Calculated properties

r²SCAN molecular dynamics run on initially bare monoclinic HfO2(-111), then modified (O replaced by 2 F: 5.3 per nm²), recoil ejection of HfF from the surface, kick along the outward normal to the group HfF as a whole, which has 3 Hf-O and 4 Hf-F bonds to the surface and whose Hf lies 1.86 Å below the highest atom, 1.31 nm² cell at 0 K, one trajectory after a recoil of 20.54 eV (remark: may be off, as the trajectory didn't conserve energy well) finished: magnetic moment summed over the atomic spheres of the HfF at 113.55 fs = 0.00 μ_B, magnetic moment summed over the atomic spheres of the HfF at 142.77 fs = 0.00 μ_B, magnetic moment summed over the atomic spheres of the HfF at 171.8 fs = 0.00 μ_B, magnetic moment summed over the atomic spheres of the HfF at 198.38 fs = 0.00 μ_B, magnetic moment summed over the atomic spheres of the HfF at 234.59 fs = 0.00 μ_B